quadruple perovskite CaCu3Mn4O12 by r2SCAN+U => number of 3d electrons per copper atom in filled states 9.2, normalized first moment of the occupied Cu 3d projected density of states about the VBM -3.37 eV, number of 3d electrons per manganese atom in filled states 4.8, normalized first moment of the occupied Mn 3d projected density of states about the VBM -4.44 eV, number of 2p electrons per oxygen atom in filled states 5.0, normalized first moment of the occupied O 2p projected density of states about the VBM -3.34 eV
CsInSiO4 (Imm2) by DFT-r2SCAN => number of 3p electrons per silicon atom in filled states 0.9, normalized first moment of the occupied Si 3p projected density of states about the VBM -3.68 eV, number of 2p electrons per oxygen atom in filled states 5.1, normalized first moment of the occupied O 2p projected density of states about the VBM -1.93 eV